First-principles data

Q: What does revPBE give for SbGaN2 in P3m1, no. 156 (remark: doubtful: it relaxed to a cell whose proportions differ from the given one's by over 8%)?
A: The formation energy from the elements is 0.29 eV/atom.

Task: estimate the LDA result for Al3NPAs in P3m1, no. 156 (remark: doubtful: it includes the strain energy of another functional's geometry).
Answer: formation energy from the elements -0.57 eV/atom

Q: What does MS2 give for MnZn in Pm-3m, no. 221?
A: The formation energy from the elements is 0.01 eV/atom.

Task: estimate the revTPSS result for NaMgBi in P4/nmm, no. 129.
Answer: formation energy from the elements -0.42 eV/atom

Q: What does GGA-PBEsol give for ZrSiC2 in R3m?
A: The formation energy from the elements is 0.03 eV/atom.

Task: estimate the LAK result for W2ReO9 in P4/mmm, no. 123 (remark: doubtful: it includes the strain energy of another functional's geometry).
Answer: formation energy from the elements -2.14 eV/atom

Task: estimate the PET-OMat-S (machine-learned potential) result for ordered Hf0.5Zr0.5CuSi2 in P4mm, no. 99.
Answer: formation energy from the elements -0.49 eV/atom

Task: estimate the GGA-PBEsol result for Mn2PtNi5 in P4/mmm, no. 123.
Answer: formation energy from the elements -0.14 eV/atom

Q: What does GGA-PBEsol give for KAlNb2O6 in I-42m?
A: The formation energy from the elements is -2.34 eV/atom.

Q: What does PBE+D3 give for ordered InP0.875As0.125 in Cm, no. 8 (remark: doubtful: it includes the strain energy of another functional's geometry)?
A: The formation energy from the elements is -0.14 eV/atom.

Task: estimate the GGA-PBEsol result for Gd2SiWO8 in I-4, no. 82.
Answer: formation energy from the elements -3.04 eV/atom

Q: What does GGA-PBE give for SnGeSb4S8 in P1?
A: The formation energy from the elements is -0.23 eV/atom.

Task: estimate the GGA-PBEsol result for TiCO4 in P63mc, no. 186.
Answer: formation energy from the elements -2.06 eV/atom

Task: estimate the GGA-PBE result for Cr3Ru3P2 in Pm, no. 6 (remark: doubtful: it includes the strain energy of another functional's geometry).
Answer: formation energy from the elements -0.06 eV/atom

Task: estimate the MACE-MPA-0 (machine-learned potential) result for IrCoCu2Al4 in Cmm2.
Answer: formation energy from the elements -0.53 eV/atom

Q: What does r²SCAN give for PbNbO3 in Pm-3m, no. 221?
A: The formation energy from the elements is -2.17 eV/atom.